Simulation summary

1. process e⁻ + MoF₂(NH₂) → MoF₂⁻ + NH₂ (DEA, gas phase): CCSD(T)//ωB97X-D3(BJ) (remark: not checked against measurements; a ground state's spin is unsure) thermochemical reaction threshold ΔE(0 K) 2.34 eV
2. O⁻ + MoO₂⁺ ion-pair channel of gas-phase MoO₃ under electron impact: PBE0-D3(BJ)//ωB97X-D3(BJ) (remark: not checked against measurements) thermochemical reaction threshold ΔE(0 K) 13.03 eV
3. gas-phase dissociative ionization e⁻ + InHMeCl → InHCl⁺ + CH3 + 2 e⁻: CCSD(T)//ωB97X-D3(BJ) (remark: not checked against measurements) thermochemical reaction threshold ΔE(0 K) 10.09 eV
4. reaction MoF₅(NCO)(g) + e⁻ → MoF₄(NCO)⁻(g) + F(g): ωB97M-V//ωB97X-D3(BJ) (remark: not checked against measurements; far from the other functionals) thermochemical reaction threshold ΔE(0 K) -0.31 eV
5. the gas-phase ion-pair formation e⁻ + AlMe2(OH2) → AlMe2⁻ + H2O⁺ + e⁻: ωB97M-V//ωB97X-D3(BJ) (remark: not checked against measurements) thermochemical reaction threshold ΔE(0 K) 12.05 eV
6. gas-phase dissociative electron attachment e⁻ + GaMe2(SMe) → GaMe(SMe) + CH3⁻: ωB97M-V//ωB97X-D3(BJ) (remark: not checked against measurements) thermochemical reaction threshold ΔE(0 K) 3.14 eV
7. gas-phase dissociative ionization e⁻ + SeMe(SMe) → Se(SMe) + CH3⁺ + 2 e⁻: PBE0-D3(BJ)//ωB97X-D3(BJ) (remark: not checked against measurements) thermochemical reaction threshold ΔE(0 K) 12.23 eV
8. gas-phase dissociative ionization e⁻ + Ge(CH2tBu)Cl3 → GeCl3⁺ + CH2tBu + 2 e⁻: B2GP-PLYP-D3(BJ)//ωB97X-D3(BJ) (remark: not checked against measurements) thermochemical reaction threshold ΔE(0 K) 11.77 eV
9. gas-phase electron-impact dissociative ionization e + HfH₂F → HfHF⁺ + H + 2e: B2GP-PLYP-D3(BJ)//ωB97X-D3(BJ) (remark: not checked against measurements; a structure keeps a stray imaginary mode) thermochemical reaction threshold ΔE(0 K) 10.29 eV
10. gas-phase dissociative ionization e⁻ + BH2(NEtMe) → BH(NEtMe)⁺ + H + 2 e⁻: B2GP-PLYP-D3(BJ)//ωB97X-D3(BJ) (remark: not checked against measurements) thermochemical reaction threshold ΔE(0 K) 10.61 eV
11. formation of the CO⁺/FeCl₂(CO)₃⁻ ion pair in electron collisions with free FeCl₂(CO)₄ molecules: r2SCAN-D4//ωB97X-D3(BJ) (remark: not checked against measurements) thermochemical reaction threshold ΔE(0 K) 11.64 eV
12. gas-phase dissociative ionization e⁻ + NbCl4(NHMe) → NbCl3(NHMe) + Cl⁺ + 2 e⁻: ωB97M-V//ωB97X-D3(BJ) (remark: not checked against measurements) thermochemical reaction threshold ΔE(0 K) 15.90 eV
13. F⁻ + LaF₂⁺ ion-pair channel of gas-phase LaF₃ under electron impact: r2SCAN-D4//ωB97X-D3(BJ) (remark: not checked against measurements) thermochemical reaction threshold ΔE(0 K) 8.97 eV
14. gas-phase dissociative ionization e⁻ + SbMe2(SMe) → SbMe2 + SMe⁺ + 2 e⁻: ωB97M-V//ωB97X-D3(BJ) (remark: not checked against measurements) thermochemical reaction threshold ΔE(0 K) 11.71 eV
15. gas-phase ion-pair formation e⁻ + IrCp(N2) → Ir(N2)⁺ + Cp⁻ + e⁻: r2SCAN-D4//ωB97X-D3(BJ) (remark: not checked against measurements) thermochemical reaction threshold ΔE(0 K) 10.43 eV
16. Cl⁻ production by DEA to gas-phase InCl(AsH₃) with In(AsH₃) as the neutral fragment: ωB97M-V//ωB97X-D3(BJ) (remark: not checked against measurements) thermochemical reaction threshold ΔE(0 K) 0.97 eV
17. reaction PbH₃(g) + e⁻ → PbH₂⁻(g) + H(g): PBE0-D3(BJ)//ωB97X-D3(BJ) (remark: not checked against measurements) thermochemical reaction threshold ΔE(0 K) 0.28 eV
18. the gas-phase dissociative ionization e⁻ + Nb(NtBu)Cl2 → NbCl2 + NtBu⁺ (rearranged) + 2 e⁻: B2GP-PLYP-D3(BJ)//ωB97X-D3(BJ) (remark: not checked against measurements) thermochemical reaction threshold ΔE(0 K) 11.75 eV
19. gas-phase RuCl(CO)₃⁺ production via e⁻ + RuCl(CO)₄ → RuCl(CO)₃⁺ + CO + 2e⁻: PBE0-D3(BJ)//ωB97X-D3(BJ) (remark: not checked against measurements) thermochemical reaction threshold ΔE(0 K) 9.17 eV
20. the gas-phase dissociative ionization e⁻ + SbCl2(NCO) → SbCl2⁺ + NCO + 2 e⁻: B2GP-PLYP-D3(BJ)//ωB97X-D3(BJ) (remark: not checked against measurements) thermochemical reaction threshold ΔE(0 K) 11.75 eV
21. gas-phase dissociative electron attachment e⁻ + NiCl2(NHMe2) → NiCl2⁻ + HNMe2: ωB97M-V//ωB97X-D3(BJ) (remark: not checked against measurements) thermochemical reaction threshold ΔE(0 K) -1.54 eV
22. gas-phase dissociative ionization e⁻ + CoCl2(OMe2) → CoCl(OMe2) + Cl⁺ + 2 e⁻: r2SCAN-D4//ωB97X-D3(BJ) (remark: not checked against measurements) thermochemical reaction threshold ΔE(0 K) 16.81 eV
23. the gas-phase dissociative ionization e⁻ + MoOBr4 → MoOBr3⁺ + Br + 2 e⁻: ωB97M-V//ωB97X-D3(BJ) (remark: not checked against measurements) thermochemical reaction threshold ΔE(0 K) 9.61 eV
24. OH⁻ formation from GaH(OH) by gas-phase DEA with loss of neutral GaH: ωB97M-V//ωB97X-D3(BJ) (remark: not checked against measurements) thermochemical reaction threshold ΔE(0 K) 1.14 eV
25. gas-phase ion-pair formation e⁻ + MgH(NMe2) → Mg(NMe2)⁺ + H⁻ + e⁻: CCSD(T)//ωB97X-D3(BJ) (remark: not checked against measurements; a ground state's spin is unsure) thermochemical reaction threshold ΔE(0 K) 9.24 eV
26. gas-phase ion-pair formation e⁻ + SiMeCl2 → SiCl2⁻ + CH3⁺ + e⁻: PBE0-D3(BJ)//ωB97X-D3(BJ) (remark: not checked against measurements) thermochemical reaction threshold ΔE(0 K) 10.86 eV
27. gas-phase dissociative ionization e⁻ + ScMe2 → ScMe⁺ + CH3 + 2 e⁻: PBE0-D3(BJ)//ωB97X-D3(BJ) (remark: not checked against measurements) thermochemical reaction threshold ΔE(0 K) 8.72 eV
28. gas-phase dissociative electron attachment e⁻ + SnMe3(SiCl3) → SnMe2(SiCl3)⁻ + CH3: B2GP-PLYP-D3(BJ)//ωB97X-D3(BJ) (remark: not checked against measurements) thermochemical reaction threshold ΔE(0 K) 0.25 eV
29. Br⁻ + GeCl⁺ ion-pair channel of gas-phase GeClBr under electron impact: CCSD(T)//ωB97X-D3(BJ) (remark: not checked against measurements) thermochemical reaction threshold ΔE(0 K) 7.52 eV
30. the gas-phase dissociative ionization e⁻ + HfCp2F2 → HfCpF2⁺ + Cp + 2 e⁻: r2SCAN-D4//ωB97X-D3(BJ) (remark: not checked against measurements) thermochemical reaction threshold ΔE(0 K) 10.63 eV
31. gas-phase dissociative electron attachment e⁻ + Rh(hfac)(C2H4) → Rh(hfac)⁻ + C2H4, hfac: hexafluoroacetylacetonato: ωB97M-V//ωB97X-D3(BJ) (remark: not checked against measurements; spin-contaminated) thermochemical reaction threshold ΔE(0 K) 0.13 eV
32. the gas-phase dissociative electron attachment e⁻ + Hdmpd → CH3CCHC(CH2)CH3⁻ + CH3, parent molecule: 2,4-dimethyl-1,3-pentadiene: ωB97M-V//ωB97X-D3(BJ) (remark: not checked against measurements) thermochemical reaction threshold ΔE(0 K) 3.06 eV